Computed values

compound  case  method  remark  result
CH$_{3}$-terminated amorphous SiO$_{2}$ (4.1 Si-CH$_{3}$ nm⁻²)  N atom (in a molecule with no bond to the surface; bonded to 2 C) of intact adsorbed 1,2,4-triazole, at a coverage of 0.69/nm²  r2SCAN ΔSCF on r2SCAN+rVV10 geometries  its lab check passed, but had no case like this; one small patch, and a learned potential made the glass  core-level N 1s binding energy (from the vacuum level of the adsorbate-free surface, calibrated to one measured line) 403.42 eV
β-Si$_{3}$N$_{4}$(0001) termination carrying 6.0 NH$_{2}$ + 6.0 NH per nm²  surface N atom (bonded to 2 Si, and to Al of the adsorbate; 1.4 Å below the adsorbate-free surface's top heavy atom) beside the adsorbed product of the step N-H* + AlEt3 → N-AlEt2* + C2H6, at a coverage of 0.67/nm²  r2SCAN ΔSCF on r2SCAN+rVV10 geometries  its lab check passed, but had no case like this; the product may have lower forms  core-level N 1s binding energy (from the vacuum level of the adsorbate-free surface, calibrated to one measured line) 399.82 eV; core-level N 1s binding-energy shift (relative to the substrate's own line) -0.60 eV; initial-state part of the N 1s shift (relative to the substrate's own line) -0.62 eV; final-state (screening) part of the N 1s shift (relative to the substrate's own line) 0.02 eV